GFN1-xTB (tight binding) predicts that α-Si3N4 (P31c) (-2.25% biaxial strain in the (0001) plane, other dimensions held) has an energy relative to the unstrained cell of 16.30 meV/atom and a mean in-plane stress, positive in tension of -10.53 GPa. PBE gives an atomically thin sheet of Sb2SeTe2 (+4.8% biaxial strain in its plane) an energy relative to the unstrained cell of 32.70 meV/atom and a mean in-plane stress, positive in tension of 3.198 N/m. PBEsol predicts that CdPbTe2 (R-3m, No. 166) (-0.75% biaxial strain in the (0001) plane) has an energy relative to the unstrained cell of 0.823 meV/atom and a mean in-plane stress, positive in tension of -0.509 GPa. GFN1-xTB (tight binding) predicts that GaAl4P3As2 (Imm2) (+2% biaxial strain in the (001) plane) has an energy relative to the unstrained cell of 4.937 meV/atom and a mean in-plane stress, positive in tension of 1.779 GPa. PBEsol predicts that wurtzite BeO (P63mc) (-0.8% uniaxial strain along [0001]) has an energy relative to the unstrained cell of 0.680 meV/atom and a uniaxial stress, positive in tension of -3.594 GPa. PBEsol gives ScInO3 (P63/mmc, No. 194) (-0.5% biaxial strain in the (0001) plane) an energy relative to the unstrained cell of 0.816 meV/atom and a mean in-plane stress, positive in tension of -1.892 GPa. WC predicts that AlInScN3 (P3m1, No. 156) (+1% biaxial strain in the (0001) plane) has an energy relative to the unstrained cell of 3.035 meV/atom and a mean in-plane stress, positive in tension of 4.738 GPa. PBEsol gives an atomically thin sheet of Pt2Sn2S4Te3Se (+4.5% uniaxial strain along a shortest lattice vector, other dimensions held) an energy relative to the unstrained cell of 15.01 meV/atom and a uniaxial stress, positive in tension of 2.660 N/m. LDA gives cadmium chloride (CdCl2) (R-3m, No. 166) (-1% uniaxial strain along [11-20]) an energy relative to the unstrained cell of 0.470 meV/atom and a uniaxial stress, positive in tension of -0.506 GPa. PBEsol predicts that ordered NiSi0.75Ge0.25 (Pm, No. 6) (-1.2% biaxial strain in the (010) plane) (remark: doubtful) has an energy relative to the unstrained cell of 1.535 meV/atom. PET-OMat-S (machine-learned potential) predicts that Al3P2As (P3m1, No. 156) (+2.25% shear strain between [11-20] and [1-100]) has an energy relative to the unstrained cell of 1.727 meV/atom and a shear stress of 1.098 GPa. PBE predicts that Nb3Zr2CN4 (Immm, No. 71) (-2% biaxial strain in the (001) plane) has an energy relative to the unstrained cell of 14.27 meV/atom and a mean in-plane stress, positive in tension of -9.719 GPa. PET-MAD-S 1.6+D3(BJ) (machine-learned potential) gives rock-salt zinc oxide (+1% biaxial strain in the (001) plane) an energy relative to the unstrained cell of 1.404 meV/atom and a mean in-plane stress, positive in tension of 2.291 GPa. PET-OMat-S+D3(BJ) (machine-learned potential) gives AlGaIn3Sb5 (Cm, No. 8) (+1.5% biaxial strain in the (100) plane) an energy relative to the unstrained cell of 3.911 meV/atom and a mean in-plane stress, positive in tension of 1.237 GPa. PBE+D3(BJ) gives Sn3MgO4 (Cm, No. 8) (-1.2% uniaxial strain along [001]) an energy relative to the unstrained cell of 0.476 meV/atom and a uniaxial stress, positive in tension of -0.825 GPa. SevenNet-0 (machine-learned potential) gives PbSrGe2O6 (P4/mmm, No. 123) (+2.25% uniaxial strain along [001]) an energy relative to the unstrained cell of 3.077 meV/atom and a uniaxial stress, positive in tension of 3.683 GPa. MACE-MPA-0 (machine-learned potential) predicts that ZrHfCN (R3m, No. 160) (-2.4% biaxial strain in the (0001) plane, other dimensions held) has an energy relative to the unstrained cell of 31.05 meV/atom and a mean in-plane stress, positive in tension of -17.87 GPa. PET-OMAD-S (machine-learned potential) gives Cu5Ni (C2/m, No. 12) (+1% biaxial strain in the (001) plane) an energy relative to the unstrained cell of 2.060 meV/atom and a mean in-plane stress, positive in tension of 2.902 GPa. MEAM (force field) gives osbornite (titanium nitride) (-1.2% uniaxial strain along [111]) an energy relative to the unstrained cell of 1.631 meV/atom and a uniaxial stress, positive in tension of -4.514 GPa. MACE-MPA-0 (machine-learned potential) predicts that ordered Si0.75Sn0.25 (P-4m2, No. 115) (+1.6% biaxial strain in the (001) plane) has an energy relative to the unstrained cell of 3.602 meV/atom and a mean in-plane stress, positive in tension of 1.487 GPa. PET-OMAD-S (machine-learned potential) gives lanarkite (Pb2SO5) (-1% biaxial strain in the (001) plane) an energy relative to the unstrained cell of 0.875 meV/atom and a mean in-plane stress, positive in tension of -0.937 GPa. SevenNet-l3i5 (machine-learned potential) predicts that SnSi4C2Ge3 (Cm) (+2% uniaxial strain along [001], other dimensions held) has an energy relative to the unstrained cell of 3.521 meV/atom and a uniaxial stress, positive in tension of 3.152 GPa. PET-OMat-S (machine-learned potential) predicts that FeNiB2 (Amm2) (+0.5% biaxial strain in the (001) plane) has an energy relative to the unstrained cell of 0.538 meV/atom and a mean in-plane stress, positive in tension of 2.103 GPa. PET-OMAD-S (machine-learned potential) predicts that monoclinic GaInO3 (C2/m, No. 12) (+0.8% biaxial strain in the (001) plane) has an energy relative to the unstrained cell of 1.350 meV/atom and a mean in-plane stress, positive in tension of 2.012 GPa.